DFT results

Calculations on tetragonal MoRu8 (No. 139) with GFN1-xTB (tight binding) yield an average volume per atom of 15 A^3/atom.